Calculated properties

FeIr2Rh [I-4m2] | DFT-PBEsol | magnetization M 0.73 μ_B/atom